## AlSb (space group F-43m)
PBE results
highest Γ-point phonon frequency of the simulation cell: 328.4 cm-1

## cubic Zn$_4$Se$_3$S (space group P$\bar{4}$3m)
PBE results
highest Γ-point phonon frequency of the simulation cell: 268.8 cm-1
mixing energy relative to ZnS and ZnSe in the F$\bar{4}$3m structure: 7.342 meV/atom

## Zr3Cl2F4, sheet
PBEsol results
highest Γ-point phonon frequency of the simulation cell: 461.8 cm-1

## zinc-blende SiGe (space group F-43m)
vdW-DF-cx results
highest Γ-point phonon frequency of the simulation cell: 405.1 cm-1

## orthorhombic InGaAsP (space group Pmn2$_1$)
PET-MAD-S 1.6 (machine-learned potential) results
highest Γ-point phonon frequency of the simulation cell: 341.4 cm-1

## YAlO3 (space group R-3c)
PBE results
highest Γ-point phonon frequency of the simulation cell: 738.6 cm-1

## monoclinic YScIn$_2$Al$_2$N$_6$ (space group C2)
PET-OMAD-S (machine-learned potential) results
highest Γ-point phonon frequency of the simulation cell: 663.2 cm-1

## cubic GeC$_7$ (space group P$\bar{4}$3m)
LDA results
highest Γ-point phonon frequency of the simulation cell: 1238 cm-1
mixing enthalpy (reference states: C and Ge, both in space group Fd$\bar{3}$m): 715.2 meV/atom

## luzonite AlGa$_3$As$_4$ (space group P$\bar{4}$3m)
PBE results
highest Γ-point phonon frequency of the simulation cell: 343.0 cm-1
mixing energy relative to GaAs and AlAs in the F$\bar{4}$3m structure: 2.191 meV/atom

## LaYAl2O6 (space group R32)
SevenNet-0 (machine-learned potential) results
highest Γ-point phonon frequency of the simulation cell: 728.2 cm-1

## zinc-blende AlP
r2SCAN+D3(BJ) results
highest Γ-point phonon frequency of the simulation cell: 446.9 cm-1

## tetragonal MoWO$_6$ (space group P4mm)
SevenNet-0 (machine-learned potential) results
highest Γ-point phonon frequency of the simulation cell: 923.6 cm-1